Calculated properties

* MnCdSe2 (space group P3m1): r2SCAN+rVV10 net magnetic moment 1.25 μB per atom